Q: What does DD-RSH-CAM give for an Ir-for-Zn substitution in ZnInGaO₄ (space group R3m)?
A: The d_NN(Ir–O) at q = 0 is 1.99 Å and the displacement of Ir from the lattice site in charge state 0 is 0.41 Å.

Task: estimate the r2SCAN meta-GGA result for an O atom (bonded to 3 Ga; 2.81 Å from the defect) (the higher in shift of 2 such) at interstitial H (charge -1; as H on metal; nearest metals Ga at 1.6 Å, Ga at 2.2 Å, Ga at 2.5 Å, Ga at 2.6 Å and Ga at 3.2 Å) in amorphous Ga₂O₃ (a-Ga₂O₃) (remark: not checked against measurements; a learned potential made the glass; usually not the lowest form at this charge; includes a lasting rearrangement of the glass; without the cell's charged background, about 0.2 eV higher per unit of positive charge; with the core hole its sign may differ).
Answer: O 1s BE shift (initial state only) vs. mean O BE of the defect-free film 0.13 eV and defect-induced initial-state shift in the O 1s binding energy of the same atom 0.11 eV

Task: estimate the r2SCAN meta-GGA result for the Σ25(534)[112̄] symmetric tilt GB in fcc Cu.
Answer: radius of the largest sphere that contains no nucleus 2.06 Å

Task: estimate the r2SCAN+rVV10 result for the reaction C2H4(g) → C2H4* (addition to dangling bonds; one C atom bonds to each site) at neighbouring atoms of two dimers in one row (bare Si and bare Si) on clean Si(001)-2×1 (2.36 nm² cell) (remark: this method missed its lab check on barriers; a state with two lone dangling bonds may have a lower, spin-polarized form).
Answer: activation barrier relative to the adsorbed state 0.19 eV, energy of the transition state above the separated reactants -0.66 eV and reverse activation barrier E_a(rev) 1.62 eV

Task: estimate the HSE06 + Boltzmann transport with a constant mean free path result for NaZn4Sb3 (space group P63/mmc) (r2SCAN structure) (remark: not checked against measurements; its Fermi surface is small, so slight doping could change this greatly; it has a gap, or nearly one, in some functional, so may be no metal).
Answer: Δρ_⊥/ρ_0 (orbital, averaged over three axes, Bλ = 100 T·nm) 9.6 %, Δρ_⊥/ρ_0 (orbital, averaged over three axes, Bλ = 1000 T·nm) 250 %, three-axis-averaged longitudinal orbital magnetoresistance at Bλ = 100 T·nm 3.3 % and three-axis-averaged longitudinal orbital magnetoresistance at Bλ = 1000 T·nm 10 %

Q: What does transition-state theory on r2SCAN+rVV10 give for the reaction OH* + HCOOH → O2CH* + H2O on a-SiO₂ with a surface OH coverage of 4.1 per nm² (1.45 nm² cell, gas at 10 Pa) (remark: this method missed its lab check on sticking probabilities; a higher saddle may lie on the way; an unconfirmed saddle; one patch of a glass that a learned potential made; other bonds change too; the slab has a lower form; with estimated vibrations)?
A: The log10 of the net turnover frequency in s⁻¹ at 150 °C, neglecting competing reactions is -1.8, the log10 of the net turnover frequency in s⁻¹ at 250 °C, neglecting competing reactions is -1.7, the log10 of the net turnover frequency in s⁻¹ at 350 °C, neglecting competing reactions is -1.5 and the log10 of the net turnover frequency in s⁻¹ at 450 °C, neglecting competing reactions is -1.5.

Task: estimate the DD-PBE0 on HSE06 geometries result for a native O interstitial paired with interstitial H in m-ZrO₂ (charge 0, spin 1/2, about C1 symmetry, nucleus: Zr with 8 O at 2.06 to 2.36 Å, 4.26 Å from the atom with the most spin) (remark: this charge is never the stable one; the isotropic part lacks core polarization).
Answer: anisotropic component (A∥ − A_iso)/2 of the ⁹¹Zr hyperfine tensor -2.07 MHz

Q: What does r2SCAN meta-GGA give for the metal with the most spin at an O vacancy (charge +1) in amorphous indium gallium zinc oxide with an atomic ratio of In:Ga:Zn = 1:2:1 (remark: not checked against measurements; a learned potential made the glass; this method's Ga and In couplings were 30 to 70% too small in two measured radicals; the isotropic part lacks core polarization; such forms are almost never the stable ones; some sites aren't minima in HSE06)?
A: The isotropic ⁶⁹Ga hyperfine coupling (mean over 24 sites where that is Ga) is 2054 MHz, the isotropic ⁶⁹Ga hyperfine coupling (lowest of 24 sites where that is Ga) is 740 MHz, the isotropic ⁶⁹Ga hyperfine coupling (highest of 24 sites where that is Ga) is 3813 MHz and the scatter (1σ) of the isotropic ⁶⁹Ga hyperfine coupling (over 24 sites where that is Ga) is 962 MHz.

Q: What does PBEsol (partly with r2SCAN force constants) + T-matrix and Boltzmann transport give for a Sb-for-Al substitution in alpha-Al₂O₃ (charge -2, Sb relaxed off the site, no free-carrier scattering, 1e20 defects/cm³) (remark: the same calculation in r2SCAN missed its lab check on dopants that give free carriers; the defect's scattering is probably a little low; may not be converged in the phonon mesh; the change in the bonds probably reaches beyond the atoms calculated)?
A: The κ_L (⊥ c, 300 K) is 22.3 W/m-K and the lattice thermal conductivity along the c axis at 300 K is 22.4 W/m-K.

Q: What does r2SCAN+rVV10 give for the polar Pca2₁ phase of Hf₀.₅Zr₀.₅O₂ with 6.25 cat.% Gd and compensating vacancies on 1.56% of O sites ((111) film at -2% biaxial strain, one quasi-random Hf15Zr15Gd2O63 cell, uniform polarization reversal through the tetragonal structure)?
A: The mean anion displacement between the two polarization states, relative to the cations is 0.555 Å and the Z* of an anion averaged over its travel is -1.96 e.

Task: estimate the HSE06 hybrid DFT result for interstitial O paired with a missing Si atom in beta-Si₃N₄ (space group P6₃/m) (charge -3, spin 1/2, about Cs symmetry, nucleus: Si with 4 N at 1.73 to 1.75 Å, 2.86 Å from the atom with the most spin).
Answer: net spin within the atom's Voronoi cell 0.001 electrons

Task: estimate the RPBE//rev-vdW-DF2 result for loss of one H atom from adsorbed CH₃CCHCCH₂ to the surface, forming CH₂CCHCCH₂* and H*, on Al-terminated CuAl₂(001) (θ phase) (remark: not checked against measurements).
Answer: energy change of the surface reaction, each species adsorbed on its own 0.72 eV

Task: estimate the rev-vdW-DF2//r2SCAN+rVV10 result for the reaction Sc* + 3 F* + 2 Hacac(g) → Sc vacancy + ScF(acac)2(g) + 2 HF(g) at a top Sc atom (originally bonded to 5 F) on (100) ScF₃ at the fivefold site (1.62 nm² cell) (remark: r2SCAN+rVV10 missed its lab check on which materials etch; the vacancy's form may be peculiar to r2SCAN+rVV10).
Answer: energy of the overall reaction per atom removed 4.05 eV

Task: estimate the r2SCAN+rVV10 result for an antipolar o-HfO₂ (210) film (Pbca, freestanding, 8 cation layers thick) (indexed on a 10.0 × 5.2 × 5.0 Å cell, bare) (remark: not checked against measurements).
Answer: mean cation Bader charge Q_B in cation layer 1 from the surface, averaged over the upper and lower faces 2.57 e, mean cation Bader charge Q_B in cation layer 2 from the surface, averaged over the upper and lower faces 2.65 e, mean cation Bader charge Q_B in cation layer 3 from the surface, averaged over the upper and lower faces 2.66 e and mean cation Bader charge Q_B in cation layer 4 from the surface, averaged over the upper and lower faces 2.66 e

Q: What does HSE06 on r2SCAN+rVV10 geometries give for zinc blende Al0.67Sc0.33N with Gd on 8.33% of the cation sites (stress-free, one quasi-random Al28Sc16Gd4N48 cell) (remark: this method missed its lab check; 4f levels left out)?
A: The calculated E_gap (counting any defect levels) is 3.62 eV.

Q: What does r2SCAN meta-GGA give for an O atom (neighbours Zn at 1.95 Å (which has 4 O), Zn at 2.13 Å (4 O), In at 2.18 Å (5 O), In at 2.30 Å (6 O); 2.21 Å from the defect) at an O vacancy (charge +2; the missing O was bonded to 1 In and 4 Zn; nearest metals Zn at 2.0 Å, Zn at 2.0 Å, In at 2.3 Å, Zn at 2.8 Å and Zn at 2.9 Å) in amorphous In-Zn oxide (In:Zn = 1:3) (remark: such values missed their lab check; a learned potential made the glass)?
A: The ¹⁷O NMR quadrupolar coupling parameter C_Q is 2.54 MHz and the EFG asymmetry parameter η is 0.59.